{"formula": "Rh2 Ru1", "sg": "P3̄m1, no. 164", "case": "(112̄0) face, 5.3 Å film", "xc": "BLYP", "WF [eV]": 4.20}
{"formula": "TiRh8", "sg": "I4/mmm", "case": "(110) surface, 5.7 Å film", "xc": "HSE", "calculated energy gap [eV]": 0.00}
{"formula": "Pt3 S4 Se1 Te1", "case": "neutral selenium on the sulfur site (site 2 of 2) in a sheet, 36-atom cell, from the pure elements", "xc": "HSE", "defect formation energy [eV]": 0.04}
{"formula": "Ba2 In4 Ir1 Pd1", "sg": "Amm2, no. 38", "case": "(010) face, 6.8 Å film", "xc": "HSE", "calculated energy gap [eV]": 0.00}
{"formula": "BaTlSb", "sg": "P63mc", "xc": "GGA-PBEsol", "average electron effective mass [m₀]": 0.26}
{"formula": "Ag3 Au1 In2", "sg": "P3m1, no. 156", "case": "mercury at the silver position (site 4 of 6), 1 in 24", "xc": "GGA-PBEsol", "DOS near EF (about ±0.4 eV) [states/eV per atom]": 0.327}
{"formula": "Pd5 Se4", "sg": "P2₁/c, no. 14", "xc": "GGA-PBEsol", "unit-cell parameter a [Å]": 6.618, "lattice constant b [Å]": 4.580, "c [Å]": 11.07, "crystal density [g/cm³]": 8.579, "mean distance to the closest neighbouring atom [Å]": 2.422, "lattice angle β of the conventional cell [°]": 101.9}
{"formula": "Cr2 Se3", "sg": "P3̄1c, no. 163", "case": "nickel at the chromium position (site 2 of 3), 1 in 16", "xc": "GGA-PBEsol", "remark": "doubtful: the average over energy may be far from the value at the Fermi level itself, and can even change the other way", "DOS spin polarization near EF [%]": 68.96}
{"formula": "Al1 Hf2 Ni4 Zn1", "sg": "P3̄m1, no. 164", "case": "(101̄0) face, 10.5 Å film", "xc": "DFT-LDA", "WF [eV]": 3.69}
{"formula": "Ba2 Br1 F2 I1", "sg": "P4mm, no. 99", "case": "sulfur at the bromine position, 1 in 4", "xc": "DFT-LDA", "remark": "doubtful: differences from other cells or methods may come from unequal k-meshes, smearings or other settings", "max. atomic spin moment ms [μB]": 0.424}
{"formula": "Co2 La3 Ni4", "sg": "C2/m, no. 12", "case": "(010) face, 7.9 Å film", "xc": "r²SCAN", "WF [eV]": 3.21}
{"formula": "As2 Ca1 In2 O7", "sg": "R32, no. 155", "xc": "HSE12", "calculated largest eigenvalue gap in the neighborhood of the Fermi level [eV]": 4.645, "calculated ε(lowest unoccupied) − ε(highest occupied) [eV]": 4.645, "shear modulus (VRH average) [GPa]": 13.71, "E_VRH [GPa]": 38.00, "elastic stiffness coefficient c11 [GPa]": 110.5, "elastic stiffness coefficient c12 [GPa]": 73.16}
{"formula": "BaV2O6", "sg": "C2/m", "case": "(010) surface, 3.7 Å film", "xc": "HSE", "remark": "doubtful: it includes the strain energy of another functional's geometry", "γ_surf [J/m²]": 0.24}
{"formula": "Co2 Ni2 Pt1", "sg": "I4/mmm, no. 139", "case": "(110) face, 5.5 Å film", "xc": "r²SCAN", "γ_surf [J/m²]": 2.31}
{"formula": "Cr1 Ir1 Ti2", "sg": "P4/mmm, no. 123", "case": "neutral iridium on the titanium site, 32-atom cell", "xc": "r²SCAN", "mean radial displacement of the defect's first coordination shell (positive outward) [Å]": 0.015, "largest host-atom relaxation distance [Å]": 0.057}
{"formula": "Hf4GeSi", "sg": "P4/mcc", "case": "(101) surface, 4.1 Å film", "xc": "GGA-PBEsol", "γ_surf [J/m²]": 2.24}
{"formula": "Zr2PdBi3", "sg": "P-4m2", "xc": "HSE", "calculated energy gap [eV]": 0.00}
{"formula": "Ba1 O1", "sg": "P4₂/mnm, no. 136", "xc": "r²SCAN", "mean atomic volume [Å3/atom]": 27.0}
{"formula": "WTi2SiC4", "sg": "P3m1", "case": "Cr substituting for W, 1 in 4", "xc": "MACE-MPA-0 (machine-learned potential)", "substitution energy E_sub [eV]": -0.12}
{"formula": "CaY3Zr2N6", "sg": "C2/m", "case": "neutral N vacancy (next to 1 Ca, 3 Y and 2 Zr), 36-atom cell", "xc": "r²SCAN", "mean radial displacement of the defect's first coordination shell (positive outward) [Å]": 0.084, "largest host-atom relaxation distance [Å]": 0.146}
{"formula": "Hf2TaGe6", "sg": "C222", "case": "(001) surface, 13.8 Å film", "xc": "HSE03", "WF [eV]": 3.84}
{"formula": "Co1 Cu7", "sg": "P2₁/m, no. 11", "xc": "MEAM (force field)", "incompressibility [GPa]": 152}
{"formula": "MgSc2Mn", "sg": "P4/mmm", "case": "(110) surface, 8.9 Å film", "xc": "GGA-PBEsol", "DOS near EF (about ±0.2 eV) [states/eV per atom]": 0.950, "DOS spin polarization near EF [%]": -11.81, "max. atomic spin moment ms [μB]": 2.550}
{"formula": "Mo1 S4 V1", "sg": "Cm, no. 8", "case": "atomically thin sheet, 1 layer", "xc": "SCAN+rVV10", "energy of cleavage [J/m²]": 0.36}